r2SCAN predicts that a H interstitial defect in Ga3NiCo [P3m1] has a binding energy of one added H atom of -0.34 eV, a volume that one added H atom takes up of 2.6 Å³ and a change of the cell's net moment with one H atom added of 0.00 μB.
PBEsol gives the (105) facet of CuAcSb2 [I4/mmm] a surface energy of 0.79 J/m².
r2SCAN predicts that BeNa2SiSe4 [Pc] has a density-of-states mass of the electrons of 1.81 mₑ, a density-of-states mass of the holes of 1.68 mₑ, an electrons' least distance to the next band, among the states near their edge of 0.00 eV, an electron mass in the lightest direction of 1.16 mₑ, an electron mass in the heaviest direction of 2.05 mₑ and a distance from the electrons' edge to the other spin's of 0.00 eV.
HSE06 gives ordered In0.5Ga0.5AlTe3 [P1] a volume of 33.6 Å³ per atom.